{"compound": "Co5Cu3", "space_group": "R-3m", "system": "+0.75% biaxial strain in the (0001) plane", "method": "PBEsol+DMFT", "largest lasting moment of a d shell in the paramagnet [μB]": 1.077, "largest instantaneous moment of a d shell [μB]": 1.662, "mass enhancement of the quasiparticles": 2.654}
{"compound": "L10 CoPt", "space_group": "P4/mmm", "method": "PBEsol+DMFT", "largest lasting moment of a d shell in the paramagnet [μB]": 1.406, "largest instantaneous moment of a d shell [μB]": 1.849, "mass enhancement of the quasiparticles": 3.268}